DFT (r2SCAN) predicts that 197Au Mössbauer spectroscopy of AuV4GeN2 (P-6m2) has a quadrupole splitting (Au) of -2.48 mm/s, a field gradient Vzz (Au) of -23.4 ×10²¹ V/m² and a field gradient's asymmetry (Au) of 0.00.
DFT (r2SCAN) gives 193Ir Mössbauer spectroscopy of Al3Ir2NiHfSc2 (Amm2) a quadrupole splitting (Ir) of 4.92 mm/s, a field gradient Vzz (Ir) of 31.8 ×10²¹ V/m² and a field gradient's asymmetry (Ir) of 0.14.
DFT (r2SCAN) predicts that the 197Au Mössbauer spectrum of Mg3Au2Al7 (R-3m) has a quadrupole splitting (Au) of -1.91 mm/s, a field gradient Vzz (Au) of -18.0 ×10²¹ V/m² and a field gradient's asymmetry (Au) of 0.00.
DFT (r2SCAN) predicts that 193Ir Mössbauer spectroscopy of IrFe6Si (P4/mmm) has a quadrupole splitting (Ir) of -0.53 mm/s, a field gradient Vzz (Ir) of -3.41 ×10²¹ V/m² and a field gradient's asymmetry (Ir) of 0.00.
DFT (r2SCAN) gives 197Au Mössbauer spectroscopy of Au2Ba13 (P-1) a quadrupole splitting (Au) of -0.52 mm/s, a field gradient Vzz (Au) of -4.42 ×10²¹ V/m² and a field gradient's asymmetry (Au) of 0.83.
DFT (r2SCAN) gives 197Au Mössbauer spectroscopy of Au6Ca2Ge (P-3m1) a quadrupole splitting (Au) of -1.17 mm/s, a field gradient Vzz (Au) of -11.0 ×10²¹ V/m² and a field gradient's asymmetry (Au) of 0.23.
DFT (r2SCAN) predicts that 193Ir Mössbauer spectroscopy of Ga6IrCa2 (C2/m) has a quadrupole splitting (Ir) of 0.54 mm/s, a field gradient Vzz (Ir) of 3.04 ×10²¹ V/m² and a field gradient's asymmetry (Ir) of 0.96.
DFT (r2SCAN) gives 193Ir Mössbauer spectroscopy of IrPd2Se2 (Ibam) a quadrupole splitting (Ir) of 1.43 mm/s, a field gradient Vzz (Ir) of 9.16 ×10²¹ V/m² and a field gradient's asymmetry (Ir) of 0.28.
DFT (r2SCAN) gives the 197Au Mössbauer spectrum of La4RuAu (C2/c) a quadrupole splitting (Au) of 2.18 mm/s, a field gradient Vzz (Au) of 19.5 ×10²¹ V/m² and a field gradient's asymmetry (Au) of 0.58.
DFT (r2SCAN) gives 197Au Mössbauer spectroscopy of Zn3AuSc4 (P4/mmm) a quadrupole splitting (Au) of -1.09 mm/s, a field gradient Vzz (Au) of -10.3 ×10²¹ V/m² and a field gradient's asymmetry (Au) of 0.00.
DFT (r2SCAN) predicts that 197Au Mössbauer spectroscopy of AuY4C2Sb (P-6m2) has a quadrupole splitting (Au) of 3.22 mm/s, a field gradient Vzz (Au) of 30.4 ×10²¹ V/m² and a field gradient's asymmetry (Au) of 0.00.
DFT (r2SCAN) predicts that 197Au Mössbauer spectroscopy of ZnAuSc (P-6m2) has a quadrupole splitting (Au) of 3.89 mm/s, a field gradient Vzz (Au) of 36.7 ×10²¹ V/m² and a field gradient's asymmetry (Au) of 0.00.
DFT (r2SCAN) gives the 193Ir Mössbauer spectrum of Y2Ir2Si2C (C2/m) a quadrupole splitting (Ir) of -1.58 mm/s, a field gradient Vzz (Ir) of -9.39 ×10²¹ V/m² and a field gradient's asymmetry (Ir) of 0.76.
DFT (r2SCAN) predicts that 197Au Mössbauer spectroscopy of InAuPd3Sr (P-6m2) has a quadrupole splitting (Au) of -2.76 mm/s, a field gradient Vzz (Au) of -26.1 ×10²¹ V/m² and a field gradient's asymmetry (Au) of 0.00.
DFT (r2SCAN) gives 193Ir Mössbauer spectroscopy of SnZn2Ir4Ti (P4/mmm) a quadrupole splitting (Ir) of 1.75 mm/s, a field gradient Vzz (Ir) of 11.3 ×10²¹ V/m² and a field gradient's asymmetry (Ir) of 0.19.
DFT (r2SCAN) predicts that 193Ir Mössbauer spectroscopy of Ir2Ni (Cmcm) has a quadrupole splitting (Ir) of 0.74 mm/s, a field gradient Vzz (Ir) of 4.39 ×10²¹ V/m² and a field gradient's asymmetry (Ir) of 0.77.
DFT (r2SCAN) predicts that 193Ir Mössbauer spectroscopy of Ir2Lu3Ge3 (Cmcm) has a quadrupole splitting (Ir) of 4.07 mm/s, a field gradient Vzz (Ir) of 26.4 ×10²¹ V/m² and a field gradient's asymmetry (Ir) of 0.05.
DFT (r2SCAN) predicts that the 193Ir Mössbauer spectrum of Sc3Ir4P4 (Immm) has a quadrupole splitting (Ir) of -1.37 mm/s, a field gradient Vzz (Ir) of -8.71 ×10²¹ V/m² and a field gradient's asymmetry (Ir) of 0.35.
DFT (r2SCAN) predicts that the 193Ir Mössbauer spectrum of Zr5Ir3 (P63/mcm) has a quadrupole splitting (Ir) of 0.33 mm/s, a field gradient Vzz (Ir) of 2.14 ×10²¹ V/m² and a field gradient's asymmetry (Ir) of 0.09.
DFT (r2SCAN) predicts that 197Au Mössbauer spectroscopy of AuZr2Mg (P4mm) has a quadrupole splitting (Au) of -0.78 mm/s, a field gradient Vzz (Au) of -7.37 ×10²¹ V/m² and a field gradient's asymmetry (Au) of 0.00.
DFT (r2SCAN) gives 197Au Mössbauer spectroscopy of GaAuSc (P-6m2) a quadrupole splitting (Au) of 3.67 mm/s, a field gradient Vzz (Au) of 34.6 ×10²¹ V/m² and a field gradient's asymmetry (Au) of 0.00.
r²SCAN+rVV10 predicts that the 197Au Mössbauer spectrum of AuSn3Te4 (R3m) has a quadrupole splitting (Au) of -0.51 mm/s, a field gradient Vzz (Au) of -4.83 ×10²¹ V/m² and a field gradient's asymmetry (Au) of 0.00.
DFT (r2SCAN) gives 197Au Mössbauer spectroscopy of AuPd6H3 (P1) a quadrupole splitting (Au) of 0.11 mm/s, a field gradient Vzz (Au) of 0.91 ×10²¹ V/m² and a field gradient's asymmetry (Au) of 0.84.
DFT (r2SCAN) predicts that the 197Au Mössbauer spectrum of Pd3Au2Al2 (C2/m) has a quadrupole splitting (Au) of 1.72 mm/s, a field gradient Vzz (Au) of 14.8 ×10²¹ V/m² and a field gradient's asymmetry (Au) of 0.79.
DFT (r2SCAN) gives the 197Au Mössbauer spectrum of Pt6AgAuB2 (P6/mmm) a quadrupole splitting (Au) of 0.61 mm/s, a field gradient Vzz (Au) of 5.72 ×10²¹ V/m² and a field gradient's asymmetry (Au) of 0.00.
DFT (r2SCAN) predicts that 193Ir Mössbauer spectroscopy of IrNiTe6 (R-3) has a quadrupole splitting (Ir) of -0.34 mm/s, a field gradient Vzz (Ir) of -2.21 ×10²¹ V/m² and a field gradient's asymmetry (Ir) of 0.00.
DFT (r2SCAN) predicts that the 193Ir Mössbauer spectrum of MgIrGa4 (Pmma) has a quadrupole splitting (Ir) of -0.67 mm/s, a field gradient Vzz (Ir) of -4.25 ×10²¹ V/m² and a field gradient's asymmetry (Ir) of 0.39.
DFT (r2SCAN) predicts that the 197Au Mössbauer spectrum of Yb7Au3 (P63mc) has a quadrupole splitting (Au) of 1.63 mm/s, a field gradient Vzz (Au) of 15.1 ×10²¹ V/m² and a field gradient's asymmetry (Au) of 0.32.
DFT (r2SCAN) predicts that 197Au Mössbauer spectroscopy of AuCuRhMg3Y3 (P-6) has a quadrupole splitting (Au) of 1.86 mm/s, a field gradient Vzz (Au) of 17.5 ×10²¹ V/m² and a field gradient's asymmetry (Au) of 0.00.
DFT (r2SCAN) predicts that 197Au Mössbauer spectroscopy of Zn2AuGd (Cmcm) has a quadrupole splitting (Au) of 1.51 mm/s, a field gradient Vzz (Au) of 12.7 ×10²¹ V/m² and a field gradient's asymmetry (Au) of 0.89.
DFT (r2SCAN) predicts that the 193Ir Mössbauer spectrum of Eu2Ir2O7 (Fd-3m) has a quadrupole splitting (Ir) of -2.51 mm/s, a field gradient Vzz (Ir) of -16.3 ×10²¹ V/m² and a field gradient's asymmetry (Ir) of 0.00.
DFT (r2SCAN) predicts that 193Ir Mössbauer spectroscopy of IrRuF6 (P312) has a quadrupole splitting (Ir) of -0.17 mm/s, a field gradient Vzz (Ir) of -1.09 ×10²¹ V/m² and a field gradient's asymmetry (Ir) of 0.00.